## Pt$_{4}$Ca$_{3}$Si$_{2}$ (No. 12)
SevenNet-0 (machine-learned potential) results
bulk modulus B$_{0}$: 78 GPa

## Ti3W2Rh (P4/mmm)
r²SCAN results
volume per atom: 15 Å³/atom